Compound	System	Method	Remark	Result
Si-N bond breaking by HF<sub>2</sub>⁻ (aqueous, SiO_xN_y cluster model Si(NHSiH<sub>3</sub>)(OSiH<sub>3</sub>)(OH)-NHSiH<sub>3</sub>)	associative alternative to the lowest reaction path identified, at 1 M etchant with 3 more explicit waters	LC-ωPBE-D3(BJ)/SMD//B3LYP-D4	this method missed its lab check; ωB97M-V's Si-N barriers are far below those from measured etch rates	Gibbs free energy of activation ΔG‡ at 25 °C for the greatest climb from the reactants or any previously reached minimum 51.0 kJ/mol
aqueous-phase reaction of OH⁻ with Si(SiH<sub>3</sub>)<sub>3</sub>-SiH<sub>3</sub> (Si cluster model) that breaks the Si-Si bond	1 M etchant, +3 explicit H2O, direct reaction, no adduct formed	ωB97M-V/C-PCM//B3LYP-D4	this method missed its lab check	Gibbs free energy of activation ΔG‡ at 25 °C for the greatest climb from the reactants or any previously reached minimum 64.6 kJ/mol; log10(k<sub>Eyring</sub>/s⁻¹) per bond at 25 °C with 1 mol/L etchant 1.5
Hf–N bond cleavage in Hf(OH)<sub>3</sub>-NHHf(OH)<sub>3</sub> (a cluster model of an oxidized hafnium nitride surface) by HF in aqueous solution	3 added explicit waters, c(etchant) = 1 mol/L, via initial addition of the new group to the metal	ωB97M-V/SMD//B3LYP-D4	this method missed its lab check; rough, as its top isn't a saddle; the metal has fewer neighbors than in many solids, so may react far more easily than its film; the metal may hold too few waters; ωB97M-V's barriers on metals are below measured ones; forms with a further bridge, which can be much lower, were left out	Gibbs free energy of activation ΔG‡ at 25 °C for the greatest climb from the reactants or any previously reached minimum 46.8 kJ/mol; log10(k<sub>Eyring</sub>/s⁻¹) per bond at 25 °C with 1 mol/L etchant 4.6
aqueous oxidation of the Si-Si bond of SiH3-SiH3 (a cluster model of silicon) by H2O2 with NH3	microsolvated by 3 additional waters, 1 M etchant with its components preassociated, oxidation via a stepwise route	DLPNO-CCSD(T)/CBS//B3LYP-D4 plus ωB97M-V/SMD solvation	this method missed its lab check	Gibbs free energy of activation ΔG‡ at 25 °C for the greatest climb from the reactants or any previously reached minimum 81.6 kJ/mol; per-bond log10 TST rate (rate in s⁻¹) for 1 M preassociated etchant at T = 25 °C -1.5
Ge-Ge scission by OH⁻(aq) (Ge model cluster: GeH(GeH<sub>3</sub>)(OH)-GeH<sub>3</sub>)	3 extra explicit H2O, [etchant] = 1 M, direct, adduct-free alternative to the lowest pathway found	PBE0-D3(BJ)/SMD//B3LYP-D4	this method missed its lab check; ωB97M-V's barriers for Ge and SiGe are far above those from measured etch rates	Gibbs free energy of activation ΔG‡ at 25 °C for the greatest climb from the reactants or any previously reached minimum 76.7 kJ/mol
NH<sub>2</sub>O⁻-mediated Si–N bond breaking in the Si(NH<sub>2</sub>)<sub>3</sub>-N(SiH<sub>3</sub>)<sub>2</sub> cluster model of silicon nitride in water	with 3 extra explicit water molecules and 1 M etchant, via an associative route	r²SCAN-D4/SMD//B3LYP-D4	this method missed its lab check; ωB97M-V's Si-N barriers are far below those from measured etch rates	Gibbs free energy of activation ΔG‡ at 25 °C for the greatest climb from the reactants or any previously reached minimum 89.8 kJ/mol; log10(k<sub>Eyring</sub>/s⁻¹) per bond at 25 °C with 1 mol/L etchant -2.9
Si–O bond scission by OH⁻(aq) in the As-doped oxide cluster model SiF<sub>3</sub>-OAs(OH)<sub>2</sub>	with 3 extra explicit water molecules and 1 M etchant, via an associative route	ωB97M-V/C-PCM//B3LYP-D4	this method missed its lab check	Gibbs free energy of activation ΔG‡ at 25 °C for the greatest climb from the reactants or any previously reached minimum 71.9 kJ/mol; log10(k<sub>Eyring</sub>/s⁻¹) per bond at 25 °C with 1 mol/L etchant 0.2
aqueous germanium–germanium bond oxidation in the GeHF<sub>2</sub>–GeH<sub>3</sub> cluster model of Ge with peracetic acid as the oxidant	stepwise oxidation mechanism, 3 additional explicit waters, etchant concentration 1 mol/L	r²SCAN-D4/SMD//B3LYP-D4	this method missed its lab check; ωB97M-V's barriers for Ge and SiGe are far above those from measured etch rates	Gibbs free energy of activation ΔG‡ at 25 °C for the greatest climb from the reactants or any previously reached minimum 54.1 kJ/mol; log10(k<sub>Eyring</sub>/s⁻¹) per bond at 25 °C with 1 mol/L etchant 3.3
the aqueous oxidation of the Si-H bond of Si(GeH3)(OH)2-H (a cluster model of SiGe) by H2O2	3 further explicit waters, etchant at 1 mol/L, an alternative to the lowest path found, multistep oxidation	ωB97M-V/C-PCM//B3LYP-D4	this method missed its lab check; probably too high, as this functional overestimates saddles with a long O-O bond	Gibbs free energy of activation ΔG‡ at 25 °C for the greatest climb from the reactants or any previously reached minimum 126.8 kJ/mol
the aqueous cleavage of the Si-H bond of Si(SiH3)(OH)2-H (a cluster model of silicon) by HF	3 further explicit waters, etchant at 1 mol/L, associative path	ωB97M-V/C-PCM//B3LYP-D4	this method missed its lab check	Gibbs free energy of activation ΔG‡ at 25 °C for the greatest climb from the reactants or any previously reached minimum 66.1 kJ/mol; log10(k<sub>Eyring</sub>/s⁻¹) per bond at 25 °C with 1 mol/L etchant 1.2
aqueous reaction of NH<sub>3</sub> with Si(NH<sub>2</sub>)<sub>2</sub>(OH)–NHSiH<sub>3</sub> (a molecular model of silicon nitride) to cleave the Si–N linkage	with 3 extra explicit water molecules and 1 M etchant, via an associative route	ωB97M-V/SMD//B3LYP-D4	this method missed its lab check; ωB97M-V's Si-N barriers are far below those from measured etch rates	Gibbs free energy of activation ΔG‡ at 25 °C for the greatest climb from the reactants or any previously reached minimum 91.5 kJ/mol; log10(k<sub>Eyring</sub>/s⁻¹) per bond at 25 °C with 1 mol/L etchant -3.2; dilute-limit log k at 25 °C (k = second-order Eyring rate constant per bond in M⁻¹ s⁻¹) -3.2
the aqueous cleavage of the Si-O bond of Si(OH)F2-OSiH3 (a cluster model of SiO2) by H2F3⁻	3 further explicit waters, etchant at 1 mol/L, associative path	LC-ωPBE-D3(BJ)/SMD//B3LYP-D4	this method missed its lab check	Gibbs free energy of activation ΔG‡ at 25 °C for the greatest climb from the reactants or any previously reached minimum 32.1 kJ/mol; log10(k<sub>Eyring</sub>/s⁻¹) per bond at 25 °C with 1 mol/L etchant 7.2
aqueous-phase reaction of HF<sub>2</sub>⁻ and NH<sub>4</sub>⁺ with the silicon cluster model Si(SiH<sub>3</sub>)F<sub>2</sub>-SiH<sub>3</sub> that breaks the Si–Si bond	3 additional explicit water molecules, 1 M preassociated etchant, alternative associative pathway, not the lowest path found	ωB97M-V/SMD//B3LYP-D4	this method missed its lab check; rough, as a constrained structure stands in for a saddle	Gibbs free energy of activation ΔG‡ at 25 °C for the greatest climb from the reactants or any previously reached minimum 65.8 kJ/mol
the aqueous cleavage of the Hf-O bond of HfF3-OSi(OH)3 (a cluster model of a silicate of Hf) by HF2⁻	3 further explicit waters, etchant at 1 mol/L, an alternative to the lowest path found, a path on which the metal first binds the new group	ωB97M-V/SMD//B3LYP-D4	this method missed its lab check; the metal has fewer neighbors than in many solids, so may react far more easily than its film; the metal may hold too few waters; ωB97M-V's barriers on metals are below measured ones; forms with a further bridge, which can be much lower, were left out	Gibbs free energy of activation ΔG‡ at 25 °C for the greatest climb from the reactants or any previously reached minimum 45.2 kJ/mol
Si-N bond breaking by H2O in the water-solvated Si(NH<sub>2</sub>)<sub>3</sub>-NHBH<sub>2</sub> cluster model of SiBN	alternative associative route rather than the lowest found, in neat water with 3 additional explicit waters	DLPNO-CCSD(T)/CBS//B3LYP-D4 plus ωB97M-V/SMD solvation	this method missed its lab check; ωB97M-V's Si-N barriers are far below those from measured etch rates	Gibbs free energy of activation ΔG‡ at 25 °C for the greatest climb from the reactants or any previously reached minimum 114.4 kJ/mol
cleavage of the Si–C bond in SiF<sub>3</sub>-CH<sub>3</sub>, a molecular model of low-k organosilicate glass, by the OH⁻ ion in water	with 3 extra explicit water molecules and 1 M etchant, via an associative route	DLPNO-CCSD(T)/CBS//B3LYP-D4 plus ωB97M-V/SMD solvation	this method missed its lab check	Gibbs free energy of activation ΔG‡ at 25 °C for the greatest climb from the reactants or any previously reached minimum 148.3 kJ/mol; log10(k<sub>Eyring</sub>/s⁻¹) per bond at 25 °C with 1 mol/L etchant -13.2